formula & system & functional & aluminum-27 nuclear quadrupole coupling eQV_zz/h [MHz] & net unpaired spin inside the atomic Voronoi polyhedron [electrons] \\
\hline
wurtzite AlN & Y–Y complex (Y(Al)–Y(Al)), charge -1, spin 1/2, about Cs symmetry, nucleus: Al with 4 N at 1.82 to 1.91 Å, 3.13 Å from the atom with the most spin, mean of 2 alike & PBEsol on HSE06 geometries & 4.52 & 0.008 \\
sapphire (Al2O3) & La–C complex (La(Al)–C(O)), charge -1, spin 1/2, about C1 symmetry, nucleus: Al with 5 O at 1.84 to 2.07 Å and 1 C at 1.91 Å, 1.91 Å from the atom with the most spin & r²SCAN on HSE06 geometries & -14.0 & 0.007 \\